N dangling bond (backed by two Al and one Ga) with O in place of the N near the interface of SiO2 on the polar faces of Al0.25Ga0.75N, 1.0 Å deep in Al0.25Ga0.75N, interface 2, N-face (000-1) Al0.25Ga0.75N/SiO2 by HISS (remark: one site in one model; not checked against measurements) -> passivation reaction energy (negative if exothermic) exchanging atoms with O2 molecules and N2 molecules (Fermi level at mid-gap of Al0.25Ga0.75N) -4.67 eV
an N dangling bond (backed by three Ga) with O in place of the N near the interface of SiO2 on the polar faces of GaN, 1.0 Å into the GaN from interface 2, the N face, (000-1), of GaN against SiO2 by HISS (remark: one site in one model; not checked against measurements) -> passivation reaction energy (negative if exothermic) exchanging atoms with O2 molecules and N2 molecules (Fermi level at mid-gap of GaN) -4.38 eV
an N dangling bond (backed by two Si) with O in place of the N near the interface of nitrided SiO2 on Si(001), 2.0 Å into the amorphous SiO2 from interface 2 by HISS (remark: one site in one model; not checked against measurements) -> passivation reaction energy (negative if exothermic) exchanging atoms with O2 molecules and N2 molecules (Fermi level at mid-gap of Si) -4.74 eV
N dangling bond (backed by three Ga) with O in place of the N near the interface of Al2SiO5 on GaN(0001), 1.2 Å deep in GaN, interface 2, N-face (000-1) GaN/Al2SiO5 by HSE06 (remark: one site in one model; not checked against measurements) -> passivation reaction energy (negative if exothermic) exchanging atoms with O2 molecules and N2 molecules (Fermi level at mid-gap of GaN) -4.20 eV